First-principles data

Compound	Space group	System	Theory	Remark	Result
AlSr₂Zn₂	Immm	-	MS2	-	density of electronic states g(E) within roughly 0.2 eV on either side of the Fermi level 0.576 states/eV per atom
ordered CsSnCl₂.₅I₀.₅	Amm2	-2% isotropic strain within the (001) plane	HSE06	-	frequency of the lowest Γ-point optical mode (negative values denote imaginary frequencies) -47.46 cm⁻¹
AsIn₂S₆Sb	Pmn2₁	-	HSE06	-	calculated minimum vertical band gap 2.032 eV
Br₆PdPt	R3̄	-	PBEsol	-	shear modulus (VRH average) 10.87 GPa; isotropic Young's modulus in the Voigt–Reuss–Hill (VRH) scheme 29.83 GPa; second-order elastic constant C11 50.22 GPa; second-order elastic constant C12 24.07 GPa; second-order elastic constant C13 34.09 GPa; second-order elastic constant C33 77.82 GPa
Fe₂H₂OS₂Sr₂	I4/mmm	in the Sr₂Fe₂OS₂F₂ lattice	r2SCAN	-	mean NN distance 2.350 angstrom; average nearest-neighbor distance at the 4-coordinate H site 2.469 angstrom
GeNiTi	P6̄2m	-	LDA	-	density of electronic states g(E) within roughly 0.4 eV on either side of the Fermi level 0.702 states/eV per atom
Al₄InNP₄	R3m	-	PBEsol	without LO-TO splitting	highest-frequency Γ mode without LO–TO splitting 685 cm⁻¹
Li₃S₃SeV	R3m	-	r2SCAN	-	frequency of the lowest Γ-point optical mode (negative values denote imaginary frequencies) 68.53 cm⁻¹
AsGa₄In₂N₂Sb₃	P1	-	HSE06	-	ΔEf -0.11 eV/atom
La2Pt	I4/mcm	-	MS0	-	density of electronic states g(E) within roughly 0.2 eV on either side of the Fermi level 0.993 states/eV per atom
strontium orthotitanate	Pbam	in the Sr₂HfO₄ lattice	G0W0+BSE	-	lowest direct exciton binding energy 0.884 eV; E_opt (first bright exciton) 3.731 eV; refractive index at λ = 589 nm from the Bethe–Salpeter equation 2.185
C₂CuLa	Amm2	-	PBEsol	without LO-TO splitting	highest-frequency Γ mode without LO–TO splitting 1365 cm⁻¹
InLi₂NaP₂	P3̄m1	-	PBEsol	-	direction-averaged hole mass mh (harmonic mean) 0.731 m_0
Sr2Sn	Fm-3m	-	HLE16	-	calculated minimum vertical band gap 1.256 eV
antimony trioxide	P2₁/c	-1.2% isotropic strain within the (010) plane	r²SCAN+D3(BJ)	doubtful: it relaxed to a cell whose proportions differ from the given one's by over 8%	average in-plane stress (tensile positive) -1.040 GPa
AsPbSr	Cmcm	-	r2SCAN	doubtful: it includes the strain energy of another functional's geometry	ΔEf -0.67 eV/atom